1. PbSe, sheet: PW91 (remark: without LO-TO splitting) ω_max(Γ) 168 1/cm